Q: What does HSE06+D3 give for YClI2 in C2/m, No. 12?
A: The highest Gamma-point phonon wavenumber of the calculated cell is 256.7 cm⁻¹.

Task: estimate the HSE06 result for Zn6Te5Se in Cm.
Answer: highest Gamma-point phonon wavenumber of the calculated cell 204.1 cm⁻¹

Task: estimate the r2SCAN result for Hg2CdZnSeTe3 in Pmm2, No. 25.
Answer: highest Gamma-point phonon wavenumber of the calculated cell 174.8 cm⁻¹ and Cd2Hg2SeTe3–Zn2Hg2SeTe3 mixing energy (Pmm2 endmembers as reference) 8.409 meV per atom

Task: estimate the r2SCAN result for AlCuSO in P2/m, No. 10.
Answer: highest Gamma-point phonon wavenumber of the calculated cell 701.0 cm⁻¹

Task: estimate the r2SCAN result for AlSbO4 in Cmmm.
Answer: highest Gamma-point phonon wavenumber of the calculated cell 814.7 cm⁻¹

Task: estimate the MACE-MPA-0 (machine-learned potential) result for Mg4S2SeTe in Cm, No. 8.
Answer: highest Gamma-point phonon wavenumber of the calculated cell 303.2 cm⁻¹

Task: estimate the HSE06 result for Tl3La3S3TeSe2 in Cm, No. 8.
Answer: highest Gamma-point phonon wavenumber of the calculated cell 224.5 cm⁻¹ and LaTlSSe–LaTlSTe mixing energy (R3m endmembers as reference) 2.601 meV per atom

Task: estimate the PET-MAD-S 1.6 (machine-learned potential) result for Al2Ge2Se3S in Fmm2, No. 42.
Answer: highest Gamma-point phonon wavenumber of the calculated cell 462.1 cm⁻¹

Task: estimate the r2SCAN result for InHgCuTe2S in P1, No. 1.
Answer: highest Gamma-point phonon wavenumber of the calculated cell 291.7 cm⁻¹ and CuHgInTe3–CuHgInS3 mixing energy (Cm endmembers as reference) 17.90 meV per atom

Task: estimate the PET-MAD-S 1.6 (machine-learned potential) result for LaLu3Se4F4 in Imm2.
Answer: highest Gamma-point phonon wavenumber of the calculated cell 472.5 cm⁻¹

Task: estimate the r2SCAN result for La2O2BrI in P4mm.
Answer: highest Gamma-point phonon wavenumber of the calculated cell 524.0 cm⁻¹

Task: estimate the PBEsol result for Sr3SiO in Imma, No. 74.
Answer: highest Gamma-point phonon wavenumber of the calculated cell 350.3 cm⁻¹

Task: estimate the r²SCAN+D3(BJ) result for SiGe3S4Se4 in Imm2, No. 44.
Answer: highest Gamma-point phonon wavenumber of the calculated cell 536.9 cm⁻¹ and SiSSe–GeSSe mixing energy (Cmmm endmembers as reference) 1.638 meV per atom

Task: estimate the PET-OMat-S (machine-learned potential) result for Ga3NPBi in P1.
Answer: highest Gamma-point phonon wavenumber of the calculated cell 510.0 cm⁻¹

Q: What does MACE-MPA-0 (machine-learned potential) give for Ga2Co3V in Cmmm, No. 65 (remark: doubtful: it relaxed to a cell whose proportions differ from the given one's by over 8%)?
A: The highest Gamma-point phonon wavenumber of the calculated cell is 261.7 cm⁻¹.

Q: What does SevenNet-0 (machine-learned potential) give for NiMnO2 in Cmmm, No. 65 (using the MgNiO2 cell parameters)?
A: The highest Gamma-point phonon wavenumber of the calculated cell is 399.4 cm⁻¹.

Task: estimate the PBEsol result for Na2BrCl in Cmmm.
Answer: highest Gamma-point phonon wavenumber of the calculated cell 205.6 cm⁻¹

Q: What does r2SCAN give for CuY2LaO6 in Pm, No. 6?
A: The highest Gamma-point phonon wavenumber of the calculated cell is 666.7 cm⁻¹.

Q: What does HSE06+D3(BJ) give for H2InI2Br3 in P1, No. 1?
A: The highest Gamma-point phonon wavenumber of the calculated cell is 2174 cm⁻¹ and the H2InI5–H2InBr5 mixing energy (P1 endmembers as reference) is 12.31 meV per atom.

Q: What does PBEsol give for CdBe3S4 in P-43m, No. 215?
A: The highest Gamma-point phonon wavenumber of the calculated cell is 563.9 cm⁻¹ and the CdS–BeS mixing energy (F-43m endmembers as reference) is 98.84 meV per atom.

Task: estimate the PBEsol result for CaSr2Ba2O5 in Cm, No. 8.
Answer: highest Gamma-point phonon wavenumber of the calculated cell 357.5 cm⁻¹

Q: What does PET-OMat-S (machine-learned potential) give for CuPt5 in Amm2, No. 38?
A: The highest Gamma-point phonon wavenumber of the calculated cell is 181.9 cm⁻¹.

Q: What does r2SCAN give for BiCaBS4 in C2/m, No. 12?
A: The highest Gamma-point phonon wavenumber of the calculated cell is 881.2 cm⁻¹.

Task: estimate the PET-MAD-S 1.6 (machine-learned potential) result for AgRbSe in P4/nmm, No. 129.
Answer: highest Gamma-point phonon wavenumber of the calculated cell 137.5 cm⁻¹

Q: What does HSE06 give for Ga2ZnSiAs2P2 in Fmm2, No. 42?
A: The highest Gamma-point phonon wavenumber of the calculated cell is 461.7 cm⁻¹ and the ZnGa2SiAs4–ZnGa2SiP4 mixing energy (I-42m endmembers as reference) is 8.459 meV per atom.

Task: estimate the PBEsol result for CdZn2S2Se in Imm2.
Answer: highest Gamma-point phonon wavenumber of the calculated cell 314.1 cm⁻¹

Q: What does r2SCAN give for Mg2HgZnTeSe3 in Pmm2?
A: The highest Gamma-point phonon wavenumber of the calculated cell is 288.7 cm⁻¹ and the Mg2HgZnTe4–Mg2HgZnSe4 mixing energy (Pmm2 endmembers as reference) is 14.60 meV per atom.

Task: estimate the PBEsol result for VTaLa2O8 in I-4m2, No. 119.
Answer: highest Gamma-point phonon wavenumber of the calculated cell 897.4 cm⁻¹, LaVO4–LaTaO4 mixing energy (I41/amd endmembers as reference) 3.124 meV per atom, Voigt–Reuss–Hill shear modulus 34.06 GPa, isotropic Young's modulus in the Voigt–Reuss–Hill (VRH) scheme 93.11 GPa, polycrystalline Poisson's ratio ν (Hill average) 0.367 and aggregate compressional wave velocity VP 5.360 km s⁻¹

Q: What does N12 give for Hf2NiS4 in Cm (remark: doubtful: differences from other cells or methods may come from unequal k-meshes, smearings or other settings)?
A: The highest Gamma-point phonon wavenumber of the calculated cell is 397.6 cm⁻¹.

Task: estimate the r2SCAN result for AuNaC2 in C2/m, No. 12.
Answer: highest Gamma-point phonon wavenumber of the calculated cell 2036 cm⁻¹

Task: estimate the r2SCAN result for BiIn2Sb in P-4m2, No. 115.
Answer: highest Gamma-point phonon wavenumber of the calculated cell 165.8 cm⁻¹ and InSb–InBi mixing energy (F-43m endmembers as reference) 4.906 meV per atom

Task: estimate the r2SCAN result for YLaO2F2 in P4mm, No. 99.
Answer: highest Gamma-point phonon wavenumber of the calculated cell 580.5 cm⁻¹